Computed values

corundum (Al₂O₃), N_O-Cuᵢ pair, charge -1, spin 1/2, about C1 symmetry, nucleus: O with 3 Al at 1.82 to 1.88 Å and 1 Cu at 2.01 Å, 2.53 Å from the atom with the most spin | DD-PBE0 on HSE06 geometries (remark: this charge is never the stable one) | ¹⁷O isotropic hyperfine coupling constant: -171 MHz | anisotropic ¹⁷O hyperfine coupling constant b (A∥ = a + 2b): -19.0 MHz | oxygen-17 quadrupole coupling constant (QCC): 2.39 MHz | net unpaired spin inside the atomic Voronoi polyhedron: 0.127 electrons
monoclinic ZrO₂ (space group No. 14), Al_Zr-N_O pair, charge +3, spin 1/2, on the O site with 3 Zr at a mean 2.09 Å, about C1 symmetry, nucleus: O with 1 N at 1.35 Å and 2 Zr at 2.19 to 2.31 Å, 1.35 Å from the atom with the most spin | HSE | ¹⁷O isotropic hyperfine coupling constant: -11.1 MHz | anisotropic ¹⁷O hyperfine coupling constant b (A∥ = a + 2b): -20.8 MHz | oxygen-17 quadrupole coupling constant (QCC): -12.8 MHz | nuclear quadrupole coupling asymmetry η: 0.55 | net unpaired spin inside the atomic Voronoi polyhedron: 0.109 electrons | local s-channel spin population (PAW-sphere projection): 0.002 electrons